{"formula": "amorphous Ga-Zn oxide (Ga:Zn = 1:1)", "case": "Ga atom (neighbours O at 1.81, 1.83, 1.87 and 1.90 Å; nearest metal Zn at 3.05 Å; 4.19 Å from the defect) at an O vacancy (charge +1; the missing O was bonded to 2 Ga and 1 Zn; nearest metals Ga at 1.6 Å, Zn at 2.6 Å, Ga at 2.7 Å, Ga at 3.1 Å and Zn at 3.2 Å)", "xc": "r²SCAN", "remark": "not checked against measurements; a learned potential made the glass; this method's Ga and In couplings were 30 to 70% too small in two measured radicals; the isotropic part lacks core polarization; this form is never the stable one in HSE06", "isotropic ⁶⁹Ga hyperfine interaction A_iso [MHz]": 101, "⁶⁹Ga hyperfine tensor eigenvalue closest to zero [MHz]": 96.0, "gallium-69 principal hyperfine parameter A of intermediate magnitude [MHz]": 97.0, "largest-magnitude ⁶⁹Ga A-tensor principal component [MHz]": 110}
{"formula": "Ga2O3 with an amorphous structure", "case": "Ga atom (neighbours O at 1.91, 1.98, 2.01, 2.03 and 2.29 Å; nearest metal Ga at 2.81 Å; 1.71 Å from the defect) with the most spin in its sphere at an O vacancy (charge +1; the missing O was bonded to 3 Ga; nearest metals Ga at 1.7 Å, Ga at 2.0 Å, Ga at 2.8 Å, Ga at 3.1 Å and Ga at 3.4 Å)", "xc": "HSE06 on r²SCAN geometries", "remark": "not checked against measurements; a learned potential made the glass; it may ionize in a larger cell; this method's Ga and In couplings were 30 to 70% too small in two measured radicals; the isotropic part lacks core polarization; this form is never the stable one in HSE06", "isotropic ⁶⁹Ga hyperfine interaction A_iso [MHz]": 1797, "⁶⁹Ga hyperfine tensor eigenvalue closest to zero [MHz]": 1760, "gallium-69 principal hyperfine parameter A of intermediate magnitude [MHz]": 1761, "largest-magnitude ⁶⁹Ga A-tensor principal component [MHz]": 1869}
{"formula": "amorphous phase of In-Ga-Zn-O with 1:2:1 cation stoichiometry", "case": "Ga atom (neighbours O at 1.80, 1.82 and 1.86 Å; nearest metal Ga at 2.83 Å; 1.83 Å from the defect) at an O vacancy (charge +1; the missing O was bonded to 3 Ga; nearest metals Ga at 1.8 Å, Ga at 1.8 Å, Ga at 2.4 Å, Ga at 3.3 Å and Zn at 3.4 Å)", "xc": "HSE06 on r²SCAN geometries", "remark": "not checked against measurements; a learned potential made the glass; this method's Ga and In couplings were 30 to 70% too small in two measured radicals; the isotropic part lacks core polarization; this form is never the stable one in HSE06", "isotropic ⁶⁹Ga hyperfine interaction A_iso [MHz]": 490, "⁶⁹Ga hyperfine tensor eigenvalue closest to zero [MHz]": 443, "gallium-69 principal hyperfine parameter A of intermediate magnitude [MHz]": 446, "largest-magnitude ⁶⁹Ga A-tensor principal component [MHz]": 582}
{"formula": "amorphous Ga-Zn oxide (Ga:Zn = 5:1)", "case": "Ga atom (neighbours O at 1.86, 1.89, 1.93, 1.98 and 2.14 Å; nearest metal Ga at 2.73 Å; 2.39 Å from the defect) at an O vacancy holding two H (charge +1; as two H on metals; the missing O was bonded to 2 Ga and 2 Zn; nearest metals Ga at 2.0 Å, Zn at 2.0 Å, Zn at 2.3 Å, Ga at 2.4 Å and Ga at 3.3 Å)", "xc": "HSE06 on r²SCAN geometries", "remark": "a learned potential made the glass; this method's Ga and In couplings were 30 to 70% too small in two measured radicals; the isotropic part lacks core polarization; this form is never the stable one in HSE06", "isotropic ⁶⁹Ga hyperfine interaction A_iso [MHz]": -62.6, "⁶⁹Ga hyperfine tensor eigenvalue closest to zero [MHz]": -61.2, "gallium-69 principal hyperfine parameter A of intermediate magnitude [MHz]": -62.0, "largest-magnitude ⁶⁹Ga A-tensor principal component [MHz]": -64.7}
{"formula": "amorphous In-Ga-Zn oxide (In:Ga:Zn = 1:3:2)", "case": "Ga atom (neighbours O at 1.79, 1.82 and 1.84 Å; nearest metal Ga at 2.67 Å; 1.87 Å from the defect) at an O vacancy (charge +1; the missing O was bonded to 2 Ga and 1 Zn; nearest metals Ga at 1.9 Å, Ga at 1.9 Å, Zn at 2.8 Å, Ga at 3.2 Å and Ga at 3.3 Å)", "xc": "LAK on r²SCAN geometries", "remark": "not checked against measurements; a learned potential made the glass; the isotropic part lacks core polarization; this form is never the stable one in HSE06", "isotropic ⁶⁹Ga hyperfine interaction A_iso [MHz]": 584, "⁶⁹Ga hyperfine tensor eigenvalue closest to zero [MHz]": 523, "gallium-69 principal hyperfine parameter A of intermediate magnitude [MHz]": 527, "largest-magnitude ⁶⁹Ga A-tensor principal component [MHz]": 703}
{"formula": "InGaZnO4 (amorphous, low density, 5.24 g/cm³)", "case": "Ga atom (neighbours O at 1.82, 1.83, 1.88 and 1.89 Å; nearest metal Zn at 3.16 Å; 4.67 Å from the defect) at an O vacancy (charge +1; the missing O was bonded to 1 Ga and 2 Zn; nearest metals Ga at 1.8 Å, Zn at 2.0 Å, Zn at 2.2 Å, Zn at 3.0 Å and Ga at 3.6 Å)", "xc": "HSE06 on r²SCAN geometries", "remark": "not checked against measurements; a learned potential made the glass; this method's Ga and In couplings were 30 to 70% too small in two measured radicals; the isotropic part lacks core polarization; this form is never the stable one in HSE06", "isotropic ⁶⁹Ga hyperfine interaction A_iso [MHz]": 76.6, "⁶⁹Ga hyperfine tensor eigenvalue closest to zero [MHz]": 73.2, "gallium-69 principal hyperfine parameter A of intermediate magnitude [MHz]": 73.3, "largest-magnitude ⁶⁹Ga A-tensor principal component [MHz]": 83.5}
{"formula": "amorphous phase of In-Ga-Zn-O with 1:4:1 cation stoichiometry", "case": "Ga atom (neighbours O at 1.80, 1.80, 1.89 and 1.89 Å; nearest metal Ga at 3.06 Å; 4.73 Å from the defect) at an O vacancy (charge +1; the missing O was bonded to 1 In, 1 Ga and 1 Zn; nearest metals In at 2.0 Å, Ga at 2.1 Å, Zn at 2.2 Å, Ga at 3.3 Å and Ga at 3.7 Å)", "xc": "r²SCAN", "remark": "not checked against measurements; a learned potential made the glass; this method's Ga and In couplings were 30 to 70% too small in two measured radicals; the isotropic part lacks core polarization; this form is never the stable one in HSE06", "isotropic ⁶⁹Ga hyperfine interaction A_iso [MHz]": 59.8, "⁶⁹Ga hyperfine tensor eigenvalue closest to zero [MHz]": 57.3, "gallium-69 principal hyperfine parameter A of intermediate magnitude [MHz]": 57.7, "largest-magnitude ⁶⁹Ga A-tensor principal component [MHz]": 64.3}
{"formula": "amorphous Ga-Zn-O with Ga:Zn = 1:2", "case": "Ga atom (neighbours O at 1.89, 1.93 and 2.00 Å; nearest metal Zn at 3.09 Å; 2.67 Å from the defect) with the most spin in its sphere at an O vacancy holding one H (charge 0; as H on metal; the missing O was bonded to 1 Ga and 3 Zn; nearest metals Zn at 1.7 Å, Zn at 1.9 Å, Zn at 2.3 Å, Ga at 2.7 Å and Zn at 3.3 Å)", "xc": "r²SCAN", "remark": "not checked against measurements; a learned potential made the glass; this method's Ga and In couplings were 30 to 70% too small in two measured radicals; the isotropic part lacks core polarization; this form is never the stable one in HSE06", "isotropic ⁶⁹Ga hyperfine interaction A_iso [MHz]": 2296, "⁶⁹Ga hyperfine tensor eigenvalue closest to zero [MHz]": 2255, "gallium-69 principal hyperfine parameter A of intermediate magnitude [MHz]": 2257, "largest-magnitude ⁶⁹Ga A-tensor principal component [MHz]": 2376}
{"formula": "amorphous In-Ga-O with In:Ga = 1:5", "case": "Ga atom (neighbours O at 1.82, 1.83, 1.88 and 2.01 Å; nearest metal In at 2.85 Å; 3.61 Å from the defect) at an O vacancy holding one H (charge 0; as H on metal; the missing O was bonded to 3 Ga; nearest metals Ga at 1.7 Å, Ga at 1.9 Å, Ga at 2.2 Å, In at 3.1 Å and Ga at 3.4 Å)", "xc": "LAK on r²SCAN geometries", "remark": "not checked against measurements; a learned potential made the glass; the isotropic part lacks core polarization; this form is never the stable one in HSE06", "isotropic ⁶⁹Ga hyperfine interaction A_iso [MHz]": 156, "⁶⁹Ga hyperfine tensor eigenvalue closest to zero [MHz]": 145, "gallium-69 principal hyperfine parameter A of intermediate magnitude [MHz]": 147, "largest-magnitude ⁶⁹Ga A-tensor principal component [MHz]": 175}
{"formula": "amorphous Ga-Zn-O with Ga:Zn = 2:1", "case": "Ga atom (neighbours O at 1.86, 1.89, 1.91, 1.91 and 2.29 Å; nearest metal Ga at 2.83 Å; 4.52 Å from the defect) at an O vacancy (charge +1; the missing O was bonded to 2 Ga and 1 Zn; nearest metals Zn at 1.9 Å, Ga at 1.9 Å, Ga at 2.5 Å, Ga at 3.1 Å and Ga at 3.2 Å)", "xc": "r²SCAN", "remark": "not checked against measurements; a learned potential made the glass; this method's Ga and In couplings were 30 to 70% too small in two measured radicals; the isotropic part lacks core polarization; this form is never the stable one in HSE06", "isotropic ⁶⁹Ga hyperfine interaction A_iso [MHz]": 50.8, "⁶⁹Ga hyperfine tensor eigenvalue closest to zero [MHz]": 48.9, "gallium-69 principal hyperfine parameter A of intermediate magnitude [MHz]": 49.3, "largest-magnitude ⁶⁹Ga A-tensor principal component [MHz]": 54.3}
{"formula": "amorphous In-Ga-O with In:Ga = 1:2", "case": "Ga atom (neighbours O at 1.81, 1.84, 1.88 and 1.89 Å; nearest metal In at 3.01 Å; 1.97 Å from the defect) at an O vacancy (charge +1; the missing O was bonded to 3 Ga; nearest metals Ga at 1.9 Å, Ga at 2.0 Å, Ga at 2.5 Å, In at 3.2 Å and Ga at 3.3 Å)", "xc": "HSE06 on r²SCAN geometries", "remark": "not checked against measurements; a learned potential made the glass; it may ionize in a larger cell; this method's Ga and In couplings were 30 to 70% too small in two measured radicals; the isotropic part lacks core polarization; this form is never the stable one in HSE06", "isotropic ⁶⁹Ga hyperfine interaction A_iso [MHz]": 120, "⁶⁹Ga hyperfine tensor eigenvalue closest to zero [MHz]": 113, "gallium-69 principal hyperfine parameter A of intermediate magnitude [MHz]": 114, "largest-magnitude ⁶⁹Ga A-tensor principal component [MHz]": 133}
{"formula": "amorphous phase of In-Ga-Zn-O with 2:3:1 cation stoichiometry", "case": "Ga atom (neighbours O at 1.81, 1.86, 1.86 and 1.88 Å; nearest metal In at 3.02 Å; 4.84 Å from the defect) at an O vacancy holding two H (charge +1; as H2; the missing O was bonded to 1 In, 2 Ga and 1 Zn; nearest metals Ga at 2.1 Å, Ga at 2.3 Å, In at 2.4 Å, Zn at 2.8 Å and Ga at 3.4 Å)", "xc": "r²SCAN", "remark": "not checked against measurements; a learned potential made the glass; this method's Ga and In couplings were 30 to 70% too small in two measured radicals; the isotropic part lacks core polarization; this form is never the stable one in HSE06", "isotropic ⁶⁹Ga hyperfine interaction A_iso [MHz]": 97.0, "⁶⁹Ga hyperfine tensor eigenvalue closest to zero [MHz]": 92.0, "gallium-69 principal hyperfine parameter A of intermediate magnitude [MHz]": 93.0, "largest-magnitude ⁶⁹Ga A-tensor principal component [MHz]": 104}
{"formula": "amorphous phase of In-Ga-Zn-O with 1:3:6 cation stoichiometry", "case": "Ga atom (neighbours O at 1.83, 1.85 and 1.87 Å; nearest metal Zn at 3.01 Å; 1.8 Å from the defect) with the most spin in its sphere at an O vacancy (charge +1; the missing O was bonded to 1 Ga and 3 Zn; nearest metals Zn at 1.8 Å, Ga at 1.8 Å, Zn at 2.4 Å, Zn at 2.7 Å and Zn at 3.3 Å)", "xc": "r²SCAN", "remark": "not checked against measurements; a learned potential made the glass; this method's Ga and In couplings were 30 to 70% too small in two measured radicals; the isotropic part lacks core polarization; this form is never the stable one in HSE06", "isotropic ⁶⁹Ga hyperfine interaction A_iso [MHz]": 1410, "⁶⁹Ga hyperfine tensor eigenvalue closest to zero [MHz]": 1346, "gallium-69 principal hyperfine parameter A of intermediate magnitude [MHz]": 1347, "largest-magnitude ⁶⁹Ga A-tensor principal component [MHz]": 1536}
{"formula": "amorphous In-Ga-Zn oxide (In:Ga:Zn = 4:1:1)", "case": "Ga atom (neighbours O at 1.79, 1.82 and 1.87 Å; nearest metal Zn at 2.74 Å; 1.77 Å from the defect) with the most spin in its sphere at an O vacancy (charge +1; the missing O was bonded to 1 In, 1 Ga and 2 Zn; nearest metals Ga at 1.8 Å, In at 2.3 Å, Zn at 2.3 Å, Zn at 2.5 Å and Zn at 3.4 Å)", "xc": "HSE06 on r²SCAN geometries", "remark": "not checked against measurements; a learned potential made the glass; it may ionize in a larger cell; this method's Ga and In couplings were 30 to 70% too small in two measured radicals; the isotropic part lacks core polarization; this form is never the stable one in HSE06", "isotropic ⁶⁹Ga hyperfine interaction A_iso [MHz]": 1553, "⁶⁹Ga hyperfine tensor eigenvalue closest to zero [MHz]": 1488, "gallium-69 principal hyperfine parameter A of intermediate magnitude [MHz]": 1489, "largest-magnitude ⁶⁹Ga A-tensor principal component [MHz]": 1683}